compound	symmetry	method	450 nm reflectance [%]	550 nm reflectance [%]	633 nm reflectance [%]	650 nm reflectance [%]
La2NiAg	P21/m	r²SCAN	52	57	58	58
Ba2AlNpS6	Fm-3m, #225	r²SCAN	24	24	21	21
Rh4PdBe5	P4/mmm, #123	r²SCAN	45	49	63	65
TiTa2Mn3	P4/mmm	r²SCAN	59	57	55	55
Ba2RhCu3Sb4	P-4m2, #115	r²SCAN	42	38	47	50
Ag3GaAl2	P21/m, #11	r²SCAN	74	72	70	70
Ba2Ag3Al4Ge	P-4m2	r²SCAN	48	56	63	63
La2MgCoAl	P4/mmm, #123	r²SCAN	55	57	58	60
ScAs	P63/mmc, #194	r²SCAN	40	40	39	39
NdRhIn5	P4/mmm, #123	r²SCAN	58	60	58	58
BaAg2GaSn	P4/nmm	r²SCAN	53	58	66	66
Ca6Ir2Ag	Immm, #71	r²SCAN	49	51	57	57
Hf2SbSe2	R-3m, #166	r2SCAN+rVV10	38	34	32	32
TaNi2Te2Se	P21/m, #11	r2SCAN+rVV10	43	41	41	41
Ca2Ni2Ge2N	C2/m, #12	r²SCAN	42	47	49	50
La3Ru2Si4	C2/m, #12	r²SCAN	44	44	46	47